| Compound | Space group | System | Method | Remark | Result |
|---|---|---|---|---|---|
| sapphire (aluminum(III) oxide) | - | yttrium–yttrium defect pair (Y_Al–Y_Al), lowest-energy structure taken separately for each charge | HSE | the supercell may bias an open shell's anisotropy; not checked against measurements | thermodynamic transition level ε(+1/0) relative to the valence band maximum at a hydrostatic volumetric strain of -1.5% 0.604 eV; thermodynamic transition level ε(+1/0) relative to the valence band maximum at a hydrostatic volumetric strain of +1.5% 0.593 eV; CTL (+1/0) referenced to the valence band edge, -2% in-plane biaxial strain on (001) 0.574 eV; CTL (+1/0) referenced to the valence band edge, +2% in-plane biaxial strain on (001) 0.440 eV; ε(+1/0) − E_VBM for the lowest-energy orientation under [100] uniaxial stress at -1% strain 0.604 eV; ε(+1/0) − E_VBM for the lowest-energy orientation under [100] uniaxial stress at +1% strain 0.586 eV |
| the aqueous equilibrium [MoO2(C2O4)(H2O)2] + C2H2O4 ⇌ [MoO2(C2HO4)2(H2O)] + H2O | - | ligand, in any protonation state: oxalate | PBE0-D3(BJ)/SMD//B3LYP-D4 with no outer waters | not checked against measurements, and ωB97M-V/SMD's mean absolute error on binding constants is 9.3 log units | decadic logarithm of Keq at 25 °C -1.4 |
| α-cristobalite SiO2(101) slab bearing 4.9 single silanols (≡Si-OH) per square nanometer of surface | - | loss peak (mostly the O-H stretch of weakly hydrogen-bonded OH bonded to Si; the higher in wavenumber of 2 such) in the infrared difference spectrum (after less before, reacting groups only, field normal to the surface, 20 cm-1 line width) of the step O-H* + Hf(OEt)4 → O-Hf(OEt)3* + EtOH, cell area 1.6 nm² | r²SCAN+rVV10 | not checked against measurements; the product may have lower forms | integrated IR intensity of a single line as high as the loss peak, per cell 8.9 km/mol |
| dissociation of SiHN(C(CH3)(NCH3))(CH3)* into SiN(C(CH3)(NCH3))(CH3)* and H* on Co/Si-terminated CoSi2(110) | - | - | harmonic transition-state theory on RPBE//rev-vdW-DF2 | - | 200 °C forward rate constant, log10(k/s⁻¹) 3.3; 300 °C forward rate constant, log10(k/s⁻¹) 5.0; 400 °C forward rate constant, log10(k/s⁻¹) 6.2; log10 kb (s⁻¹ per site, unit coverages) at 300 °C -4.2 |
| C | Fd-3m | Al on C's site next to interstitial H, net spin 1 μB at charge -1 and 0 μB at charge -2 | HISS | the pair isn't bound at some charges | ΔQ (-1/-2) 0.55 amu^½ Å; largest atomic displacement between the -1 and -2 charge states 0.16 angstrom |
| gas-phase ligand exchange Ir(acac)(cod) + Al(CH3)3 → Ir(CH3)(cod) + Al(acac)(CH3)2 | - | acac: acetylacetonate, cod: 1,5-cyclooctadiene | ωB97X-D3(BJ) | - | reacting Ir-O bond length in reactant 1 2.06 angstrom; Mayer's bond order for the reacting iridium-oxygen bond in the first-listed reactant 0.87; Ir Hirshfeld charge (first reactant) 0.20 e; length of the reacting Al–C bond in the second reactant 1.96 angstrom; BO_Mayer(Al–C) of the reacting bond in reactant 2 1.05; charge on the aluminum centre in the second reactant by Hirshfeld partitioning 0.59 e |
| a-InZnO (In:Zn = 1:1) | - | O atom (bonded to 1 In and 3 Zn; 3.28 Å from the defect) at an O vacancy holding one H (charge +1; as H on metal; the missing O was bonded to 1 In and 2 Zn; nearest metals Zn at 1.7 Å, Zn at 1.9 Å, In at 2.2 Å, Zn at 3.3 Å and Zn at 3.5 Å) | HSE06 on r²SCAN geometries | such values missed their lab check; a learned potential made the glass | ¹⁷O quadrupolar coupling constant C_Q -2.68 MHz |
| monoclinic hafnium(IV) oxide | - | tungsten–yttrium defect pair (W_Hf–Y_Hf), charge -1, spin 1, about C1 symmetry, nucleus: Hf with 7 O at 2.04 to 2.23 Å, 3.4 Å from the atom with the most spin | r²SCAN on HSE06 geometries | hardly checked against measurements for such a metal; the isotropic part lacks core polarization | A_iso(¹⁷⁷Hf) 5.10 MHz; dipolar ¹⁷⁷Hf hyperfine coupling constant T (A∥ = a_iso + 2T) 0.16 MHz |
| β-Si3N4(0001) with F and NH coverages of 6.0 and 6.0 nm⁻², respectively | - | ligand transfer F* + HBr → Br* + HF, which hands Br to a top Si atom (originally bonded to 3 N and 1 F), 1.50 nm² surface cell | transition-state theory on r²SCAN+rVV10 | this method missed its lab check on barriers | log10 of the gas-surface reaction rate per open site in s⁻¹ at 1 Torr and 150 °C, gas phase as the initial state -20.4; log10 of the gas-surface reaction rate per open site in s⁻¹ at 1 Torr and 250 °C, gas phase as the initial state -16.1; log10 of the gas-surface reaction rate per open site in s⁻¹ at 1 Torr and 350 °C, gas phase as the initial state -13.1; log10 of the rate constant (s⁻¹) from the adsorbed state at 150 °C -13.8; log10 of the rate constant (s⁻¹) from the adsorbed state at 250 °C -9.0; log10 of the rate constant (s⁻¹) from the adsorbed state at 350 °C -5.7 |
| MoN (molybdenum mononitride) | Pnma, orthorhombic | indium diffusion by exchange with a vacancy, substituting for Mo, with an Mo vacancy partner, cell setting b < c < a | r²SCAN | a structure wasn't relaxed in its final electronic state | net atomic charge of In from Bader analysis, lowest-energy state 1.64 e; local magnetic moment on In in the most stable configuration 0 Bohr magnetons; ground-state relaxation volume 0.3 Å³; nearest indium-nitrogen separation in the lowest-energy state 2.15 angstrom |
| α-quartz germanium(IV) oxide | P3_121, trigonal | hydrogen–hydrogen defect pair (H_i–H_i), charge +1, spin 1/2, about C1 symmetry, nucleus: Ge with 4 O at 1.74 to 2.19 Å, with the most spin | r²SCAN on HSE06 geometries | this charge is never the stable one; the isotropic part lacks core polarization | isotropic ⁷³Ge hyperfine constant -868 MHz; ⁷³Ge dipolar hyperfine constant T (A∥ = a_iso + 2T) -13.9 MHz |
| Re (rhenium) | P6_3/mmc, hexagonal | stretched along [0001], otherwise unconstrained | r²SCAN | not checked against measurements; in r2SCAN the structure is unstable, or nearly so, even before it's strained; earlier instabilities weren't tested | engineering tensile strain at peak stress 20 % |
| (100) LiF | - | ligand transfer F* + PCl3 → Cl* + PFCl2, which hands Cl to a top Li atom (originally bonded to 5 F), 1.18 nm² surface cell | r²SCAN+rVV10 | the saddle covers only part of the step | r(Cl-Li) at the TS, bond formed 2.32 angstrom; r(P-F) at the TS, bond formed 1.76 angstrom; P-Cl separation at the saddle point (bond broken in the reaction) 2.92 angstrom; length of the shortest of 5 scissile F-Li bonds in the transition-state geometry 2.25 angstrom; F–Li separation at the saddle point (longest of 5 bonds broken in the reaction) 2.87 angstrom; minimum possible magnitude of the TS imaginary frequency 61 1/cm |
| aqueous cleavage of the Si-Si bond of SiH2-SiH2 in the ring SiH2(SiH2)4 (a cluster model of amorphous silicon) by water | - | 3 additional explicit water molecules, pure water, direct pathway without an adduct | ωB97M-V/C-PCM//B3LYP-D4 | this method missed its lab check | ΔG(separated reactants → reactant complex) at 25 °C 23.8 kJ/mol; Gibbs energy of the first transition state relative to the separated reactants, Si-O forms, Si-Si breaks and 2 H transfers, 25 °C 128.0 kJ/mol; Gibbs free energy of the intermediate (bond cleaved, new group on the central atom) relative to the separated reactants at 25 °C 113.6 kJ/mol; relative Gibbs energy of TS2 (2 H transfers, 25 °C, separated reactants = 0) 113.9 kJ/mol; ΔGPC relative to isolated reactants (T = 25 °C) -50.2 kJ/mol |
| cleavage of SiH2(NH2)-H at its Si-H bond by the OH⁻ anion in water, a cluster model of hydrogen-rich nitride or polysilazane | - | with 3 extra explicit water molecules and 1 M etchant, via an associative route | r²SCAN-D4/SMD//B3LYP-D4 | this method missed its lab check | Gibbs free energy of the third intermediate (adduct) relative to the separated reactants at 25 °C 6.0 kJ/mol; ΔG_TS4 relative to the sum of the isolated reactants (Si-H scission, T = 25 °C) 32.6 kJ/mol; ΔG(INT4) vs. separated reactants, bond cleaved and new group bound to the center, 25 °C 0.1 kJ/mol; Gibbs energy of the fifth transition state relative to the separated reactants (Si-N breaks and 2 H transfers, 25 °C) 0.1 kJ/mol; ΔGPC relative to isolated reactants (T = 25 °C) -84.4 kJ/mol |
| a-InZnO (In:Zn = 2:1) | - | O atom (bonded to 3 In; to 3 In and 1 Zn without the defect; 2.62 Å from the defect) at an O vacancy (charge 0; the missing O was bonded to 4 In; nearest metals In at 1.4 Å, In at 2.0 Å, In at 2.4 Å, In at 2.8 Å and Zn at 3.7 Å) | r²SCAN | not checked against measurements; a learned potential made the glass; with the core hole its sign may differ | initial-state contribution to the O 1s binding energy shift from the average over O atoms in the defect-free film 0.34 eV; initial-state contribution to the O 1s binding energy shift, referenced to the same atom with no defect present 0.34 eV |
| hydrogen atom adsorbed on the (111) surface of molybdenum | - | 1.9 H/nm², most stable site | r²SCAN+rVV10 on rescaled rev-vdW-DF2 geometries | the same calculation in rev-vdW-DF2 missed its lab check on pure metals | dissociative adsorption energy of gaseous H2 per H atom (negative for exothermic adsorption) -0.70 eV |
| cleavage of the Sn–O bond by H3PO4 in water for the Sn(OH)3-OSn(OH)3 cluster model of SnO2 | - | with 2 extra explicit water molecules and 1 M etchant, route where the new group first attaches to the metal | LC-ωPBE-D3(BJ)/SMD//B3LYP-D4 | this method missed its lab check; no saddle was found, so a constrained structure stands in for it; includes the metal's uptake of water; the metal may hold too few waters; forms with a further bridge, which can be much lower, were left out | ΔG(separated reactants → transition state 2) for forming the Sn–O bond at 25 °C -100.1 kJ/mol; TS3 free energy vs. free reactants (Sn-O bond rupture, 25 °C) -66.7 kJ/mol |
| single-layer MoS2 loaded with 5.7 nm⁻² of added F | - | recoil ejection of MoF6S2 from the surface, whole MoF6S2 group kicked along the outward surface normal, 1 Mo–S bond to the surface, group's Mo atom 2.59 Å below the topmost atom, 1.40 nm² cell, 0 K | r²SCAN+rVV10 on r²SCAN geometries | not checked against measurements | energy to remove a neutral MoF6S2 fragment to infinity without any relaxation 1.23 eV |
| H3PO4-aided breaking of the Si-F bond of Si(OH)3-F by H2O under aqueous conditions | - | with 3 extra explicit water molecules and 1 M etchant, via an associative route | ωB97M-V/SMD//B3LYP-D4 | this method missed its lab check | ΔG of the first intermediate (adduct) vs. separated reactants at 25 °C 39.5 kJ/mol; ΔGPC relative to isolated reactants (T = 25 °C) 34.2 kJ/mol |
| gas-phase oxidative addition Ir(EtCp) + HBr → IrH(EtCp)Br | - | - | ωB97X-D3(BJ) | - | distance in the product between the formerly bonded Br and H atoms 2.81 angstrom; MBO(Br···H) for the cleaved bond in the product 0.00; r(Ir–Br) for the bond formed in the product 2.39 angstrom; Mayer bond order (MBO) of the newly formed Ir–Br bond in the product 0.91; r(Ir–H) for the bond formed in the product 1.60 angstrom; Mayer bond order (MBO) of the newly formed Ir–H bond in the product 0.93 |
| added chlorine atom in amorphous Ru70Ta30 | - | in one cell, at the most stable site, with nearby atoms Ru 2.34, Ru 2.38, Ta 2.46, Ta 2.49, Ru 2.84 Å away | r²SCAN | a learned potential made the glass | ν_min of the three Cl modes (host fixed) 230 1/cm; rigid-host ν_vib(Cl) for the middle of the three modes 273 1/cm; ω_max of the three Cl vibrational modes in the frozen-host approximation 297 1/cm |
| monoclinic zirconium(IV) oxide | - | nickel-for-zirconium substitution (Ni_Zr), charge 0, spin 1, about C1 symmetry, nucleus: O with 1 Ni at 1.86 Å and 2 Zr at 2.07 to 2.08 Å, 1.86 Å from the atom with the most spin | r²SCAN on HSE06 geometries | a lower, rearranged state exists; in a test radical the isotropic part was over 25% off the all-electron value | ¹⁷O isotropic hyperfine coupling constant -2.62 MHz; axial component of the ¹⁷O hyperfine tensor, (A∥ − A_iso)/2 2.96 MHz |
| a free-standing (001) film of 6 cation layers cut from polar orthorhombic (Pca21) ZrO2 | - | polar axis c, 1×2 cell, with 2 × (OH⁻ added on the positive face and H⁺ added on the negative face), doped with 2 In for Zr and 1 O vacancy per 53 Å² cell, dopants in the outermost cation layer at the polarization's positive face | r²SCAN+rVV10 | not checked against measurements; includes a lasting rearrangement of the host; sensitive to the arrangement of H | change in the vacuum level difference across the slab relative to the undoped slab (positively polarised face minus negatively polarised face) 0.72 eV |